Al(N(CH3)2)2Cp adsorbate on the (111) face of Al3Sc terminated by aluminum and scandium
functional: rev-vdW-DF2
remark: this method missed its lab check on binding energies
harmonic Gibbs free energy of adsorption at 10 Pa and 200 °C: -0.53 eV
harmonic Gibbs free energy of adsorption at 10 Pa and 300 °C: -0.19 eV
harmonic Gibbs free energy of adsorption at 10 Pa and 400 °C: 0.13 eV

freestanding Hf0.5Zr0.5O2 membrane with (101) faces and 12 cation layers, derived from the polar oIII polymorph (Pca2_1), [001] polar axis, Hf and Zr on alternating atomic planes, coverage per 37 Å² of 1 OH⁻ (positive face) and 1 H⁺ (negative face)
functional: r²SCAN+rVV10
remark: not checked against measurements
effective coordination number (ECoN) of cation layer 1 from the positive polar face: 5.2
effective coordination number (ECoN) of cation layer 2 from the positive polar face: 6.7
effective coordination number (ECoN) of cation layer 3 from the positive polar face: 6.8
effective coordination number (ECoN) of cation layer 4 from the positive polar face: 6.7
effective coordination number (ECoN) of cation layer 5 from the positive polar face: 6.8
effective coordination number (ECoN) of cation layer 6 from the positive polar face: 6.8

aqueous reaction in which the HO2⁻ anion oxidizes the indium–arsenic bond of the InAs model cluster In(OH)2(H2O)-AsH2, stepwise oxidation mechanism, 3 additional explicit waters, etchant concentration 1 mol/L
functional: LC-ωPBE-D3(BJ)/SMD//B3LYP-D4
remark: this method missed its lab check; the metal has fewer neighbors than in many solids, so may react far more easily than its film; the metal may hold too few waters; ωB97M-V's barriers on metals are below measured ones
free energy of activation ΔG_act (25 °C, max. rise from reactants or any prior minimum): 130.6 kJ mol⁻¹
log10(k_Eyring/s⁻¹) per bond at 25 °C with 1 mol/L etchant: -10.1

cyclo[CH(SiCl2)CHCHCHCH]* → Cp(ads) + SiCl2* on the Si-terminated (110) surface of Mo3Si
functional: optB88-vdW//rev-vdW-DF2
remark: not checked against measurements
reaction energy at infinite separation of the adsorbed species: 0.41 eV

amorphous SiO2 with a surface OH density of 4.1 nm⁻², etch step (*O)Si(OH)3 + HCOOH(g) → *OH + Si(OCHO)(OH)3(g) (HCOOH breaking the last Si-O back bond; once the site has reacted with 2 H2O), scission of the 1.63 Å bond at the Si with starting Si-O bonds of 1.61, 1.61, 1.63 and 1.65 Å, in-plane cell area 1.45 nm²
functional: r²SCAN+rVV10
remark: one patch of a glass that a learned potential made; one site of one small amorphous model; the surface is metastable, as it has a lower form
E_HOMO − E_vac of the slab before reaction: -8.03 eV
position of the slab's lowest empty level prior to reaction, with the vacuum level set to zero: -1.81 eV
change in outward dipole moment per cell from the initial surface to the transition state: 0.29 e Å

aqueous cleavage of the Si-H bond of Si(SiH3)(PH2)(OH)-H (a cluster model of silicon with phosphorus) by OH⁻, 3 additional explicit H₂O, etchant at 1 mol L⁻¹, alternative pathway (associative) rather than the lowest found
functional: r²SCAN-D4/SMD//B3LYP-D4
remark: this method missed its lab check
free energy of activation ΔG_act (25 °C, max. rise from reactants or any prior minimum): 55.3 kJ mol⁻¹

an O vacancy with added H near the interface of amorphous SiO2 on amorphous InGaZnO4, 1.3 Å into the amorphous InGaZnO4 from interface 1
functional: DFT-HSE06
remark: one site in one model; a metastable level; the glass itself may hold the carrier; the passivant doesn't stay bonded at the defect; includes a wider rearrangement of the stack; this method missed its lab check
(+2/+1) charge transition level above the a-InGaZnO4 VBM: 2.09 eV

HBr adsorbed on Si-terminated C54-TiSi2(111)
functional: RPBE//rev-vdW-DF2
remark: the same calculation in rev-vdW-DF2 missed its lab check
binding energy to the surface (negative if bound): 0.04 eV

V_O with 2 added F near the a-HfO2/a-InGa3Zn2O8 interface, a-InGa3Zn2O8 side of interface 1, d = 1.4 Å
functional: DFT-HSE06
remark: one site in one model; includes a wider rearrangement of the stack; a lower structure may be missing; not checked against measurements
reaction energy of passivation with F2 as the atomic reservoir, EF at midgap of amorphous InGa3Zn2O8 (negative if exothermic): -3.45 eV
E_pass for passivation with 2 HF molecules and H2 evolution, negative if exothermic, EF = midgap of amorphous InGa3Zn2O8: 2.36 eV

gas-phase reaction TaH5 → TaH4 + H
functional: a collision-limit estimate on ωB97M-V//PBE0-D3(BJ)
remark: not checked against measurements
log10 of the upper limit to the high-pressure-limit rate constant (s⁻¹) at 200 °C: -12.4
log10 of the upper limit to the high-pressure-limit rate constant (s⁻¹) at 300 °C: -7.4
log10 of the upper limit to the high-pressure-limit rate constant (s⁻¹) at 400 °C: -3.9

MoSi2 [I4/mmm], Pt on Si's site
functional: RPBE on r²SCAN geometries
remark: not checked against measurements; may not be converged with the cell's size
dissolution energy of Pt with elemental bulk Pt and Si as reference states: 2.05 eV

gas-phase reaction Ti(CH3CH(CH3)O)4 → TiH(CH3CH(CH3)O)3 + CH3C(CH3)O
functional: optB88-vdW//PBE0-D3(BJ)
remark: not checked against measurements
reaction enthalpy at 298 K: 196.3 kJ mol⁻¹

initially bare anatase TiO2(101), after replacing 1.7 O per nm² by 2 Br each, 1.16 nm² cell
functional: r²SCAN+rVV10
remark: from a provisional projection
bond-averaged Br-Ti ICOHP for added Br atoms with Ti coordination number 2: -2.58 eV
avg. Br-Ti bond order from ICOBI, added Br on 2 Ti: 0.53

CH2CH2OH adsorbate on Mo(110)
functional: rev-vdW-DF2
nearest surface Mo distance from adsorbate C: 2.33 Å
nearest surface Mo distance from adsorbate H: 2.13 Å
nearest surface Mo distance from adsorbate O: 2.32 Å
longest intra-adsorbate C-H bond length: 1.13 Å
carbon–carbon bond length in the adsorbate: 1.50 Å
C–O bond length in the adsorbate: 1.51 Å

amorphous In-Ga-Zn oxide (In:Ga:Zn = 10:1:1), O atom (bonded to 3 In; 3.09 Å from the defect) at interstitial H (charge -1; as a hydroxyl; nearest metals In at 2.5 Å, In at 2.6 Å, In at 2.8 Å, In at 2.8 Å and Zn at 3.4 Å)
functional: DFT-r2SCAN
remark: such values missed their lab check; a learned potential made the glass; it may ionize in a larger cell; metals trap two of the electrons, and in HSE06 such forms are almost never as stable as charge +1
NQCC C_Q for ¹⁷O: 6.08 MHz
asymmetry parameter of the nuclear quadrupole interaction: 0.54

Rh(acac)3 adsorbed on hydroxylated α-Al2O3(0001), with 15.3 bridging OH per nm², coverage 0.73 per nm², intact
functional: r²SCAN+rVV10
deformation energy of the substrate: 0.09 eV
adsorbate deformation energy: 0.22 eV
adsorbate-surface interaction energy E_int at the adsorbed geometry: -1.19 eV
nonlocal dispersion contribution to the adsorption energy: -0.72 eV

clean Si0.25Ge0.75(001)-(2×1), reaction SiH3CH3(g) → SiH2CH3* + H* (dissociative adsorption) at the two atoms of one dimer (bare Si and bare Si), 2.51 nm² slab cell
functional: r²SCAN+rVV10
remark: this method missed its lab check on barriers; one random arrangement of the alloy
activation energy from the adsorbed state: 0.29 eV
apparent activation energy (TS relative to the separated reactants): -0.26 eV
energy barrier of the reverse step: 2.02 eV
overall energy barrier (largest rise from any state to a later one): 0.29 eV

the reaction CH2C* + O* → CHC* + OH* on Rh(111)
functional: harmonic transition-state theory on r²SCAN+rVV10//rev-vdW-DF2
remark: the same calculation in rev-vdW-DF2 missed its lab check on barriers; the slab's lower magnetic state isn't used
log10 of the site-normalized forward rate constant in s⁻¹ at unit coverages, 200 °C: -2.8
log10 of the site-normalized forward rate constant in s⁻¹ at unit coverages, 300 °C: 0.1
log10 of the site-normalized forward rate constant in s⁻¹ at unit coverages, 400 °C: 2.0
log10 of the site-normalized backward rate constant in s⁻¹ at unit coverages, 300 °C: 3.7

wurtzite GaN [#186], N vacancy adjacent to Ga-site In, overall spin moment 0 μB when the defect charge is +1, 1 μB when it is 0
functional: DD-r²SCAN
remark: the carrier changes its orbital on the way; such barriers missed their lab check, and real ones can be far lower
Marcus activation energy for electron capture by the defect in charge state +1: 0.02 eV
Marcus barrier for valence-band hole capture by the 0 charge state: 2.35 eV

otherwise H-covered Si(001)-2×1, with its top layer of Ge, band of the wag of BH2 bonded to two Ge (one mode per cell) at the reacting site after the step B2H6(g) → BH3* + BH3(g) (at the two atoms of one dimer (bare Ge and bare Ge)), lateral cell size 2.4 nm²
functional: rev-vdW-DF2
remark: not checked against measurements; the product may have lower forms
integrated IR absorption intensity per cell, polarised along the surface normal: 0.8 km/mol

symmetric TiN(001)/a-Ta2O5/TiN(001) capacitor structure, heterointerface 1
functional: DFT-HSE06
remark: one small model of the interface; this method failed its lab check
n-type Schottky barrier height (metal Fermi level to oxide CBM): 0.53 eV

clean Si(001)-(2×1) under −1.5% biaxial strain, reaction C (second layer) + Si (top layer) → C (top layer) + Si (second layer) (direct exchange between the top two layers; the two bonded atoms swap places directly, with no adatom or vacancy to help), 2.29 nm² slab cell
functional: RPBE//r²SCAN+rVV10
remark: not checked against measurements; a bare dimer is flat rather than buckled in some state
reaction barrier: 2.29 eV
energy barrier of the reverse step: 2.44 eV

amorphous InGaZnO4, O atom (neighbours Zn at 1.93 Å (which has 4 O), Ga at 1.96 Å (4 O), Zn at 2.01 Å (5 O), In at 2.21 Å (6 O); 2.51 Å from the defect) at interstitial H (charge -1; as H on metal; nearest metals Ga at 1.7 Å, Zn at 1.7 Å, Zn at 2.8 Å, Ga at 3.1 Å and Zn at 3.2 Å)
functional: HSE06 on r²SCAN geometries
remark: such values missed their lab check; a learned potential made the glass; usually not the lowest form at this charge; the sign means little, as η is near 1
NQCC C_Q for ¹⁷O: 1.80 MHz
asymmetry parameter of the nuclear quadrupole interaction: 0.93

pair of neutral Se and Re atoms in vacuum, lowest-energy electronic state found
functional: scalar-relativistic r²SCAN
splitting between the two lowest-energy electron configurations found (R = 1.3 Å): 0.79 eV
splitting between the two lowest-energy electron configurations found (R = 1.5 Å): 0.84 eV
splitting between the two lowest-energy electron configurations found (R = 1.6 Å): 0.52 eV
splitting between the two lowest-energy electron configurations found (R = 1.8 Å): 0.05 eV
splitting between the two lowest-energy electron configurations found (R = 2 Å): 0.24 eV
splitting between the two lowest-energy electron configurations found (R = 2.2 Å): 0.59 eV

first intermediate in the aqueous cleavage of the Si-N bond of SiF3-NHSiH3 (a cluster model of silicon nitride) by HF with H3O⁺, 3 further explicit waters, etchant at 1 mol/L, its parts already together, associative path; at this point: adduct
functional: B3LYP-D4/C-PCM
Si–N(leaving group) distance: 1.745 Å

Hf2Si2O5N2 with an amorphous structure, reaction Si-O + HF → Si-F + H-O of one molecule with one Si-O bond, at one 1.59 Å bond picked as typical, with the attacked Si bonded to 2 O and 2 N, and the leaving O to 1 Si and 1 Hf at an angle of 171° to the bond, at the transition state
functional: r²SCAN+rVV10
remark: a learned potential made the glass; other bonds change too; the attacked bond doesn't fully break
Bader charge on the attacked Si atom: 3.18 e
Bader charge on the leaving O atom: -1.46 e
net atomic charge of the molecule's F from Bader analysis: -0.85 e
net Bader charge on the transferring H: 0.66 e

polar orthorhombic (Pca21) ZrO2 with Sr on 3.12% of the cation sites and compensating vacancies on 1.56% of the O sites, (001) film at -3% biaxial strain, one quasi-random Zr31SrO63 cell, uniform polarization reversal with oxygen crossing the cation planes, through Pbcm
functional: DFT (LDA)
remark: not checked against measurements
ferroelectric switching barrier: 101.5 meV per formula unit
energy offset of the reversed-polarization state from the starting state, without dopant migration: -0.2 meV per formula unit
Ps along c (ΔP/2): 63.8 μC cm⁻²

(10-10)-plane 180° domain wall of wz-Ga0.750Sc0.250N, IDB* zigzag wall, one random alloy configuration, 216-site supercell
functional: PBEsol on r²SCAN+rVV10 geometries
remark: not checked against measurements; the path didn't fully converge
mean energy barrier for one-step propagation of a planar domain wall: 360 mJ/m²

amorphous oxide of In and Zn in the atomic ratio 2:1, O atom (bonded to 3 In and 1 Zn; 3.20 Å from the defect) at an O vacancy holding one H (charge -1; as H on metal; the missing O was bonded to 3 In; nearest metals In at 1.5 Å, In at 2.1 Å, In at 2.4 Å, Zn at 2.4 Å and In at 3.6 Å)
functional: DFT-r2SCAN
remark: such values missed their lab check; a learned potential made the glass; it may ionize in a larger cell; metals trap two of the electrons, and in HSE06 such forms are almost never as stable as charge +1; includes a lasting rearrangement of the glass
NQCC C_Q for ¹⁷O: -3.40 MHz
asymmetry parameter of the nuclear quadrupole interaction: 0.40

C2H6 on Si-terminated CoSi2(111)
functional: rev-vdW-DF2
zero-point energy change on adsorption (ΔZPE): 0.01 eV
q_Bader(ads): -0.03 e
ΔWF on adsorption, 1.12 nm² per adsorbate: -0.07 eV
highest harmonic wavenumber of the adsorbate: 3007 1/cm

β-Si3N4 [P63/m], P on Si's site next to interstitial H, net spin 0 μB at charge +2 and 1 μB at charge +1, in a metastable form at charge +1
functional: DFT-HSE06
remark: one charge is never the lowest (negative U); the pair isn't bound at some charges; such barriers missed their lab check, and real ones can be far lower
classical hole trapping barrier from configuration-coordinate potential energy curves, defect charge +1 before capture: 0.76 eV

reaction Ru(EtCp)2* → Ru(cyclo[C(CH2CH3)CCHCHCH])(EtCp)* + H* on Ru(10-15) precovered with 1.2 (EtCp) per nm², simulation cell of 1.69 nm² in the surface plane
functional: optB88-vdW//rev-vdW-DF2
remark: the same calculation in rev-vdW-DF2 missed its lab check on clean surfaces' barriers
ETS relative to the gas-phase reactant: -1.99 eV
transition-state energy relative to that on the clean surface, both referenced to the gas phase: 0.42 eV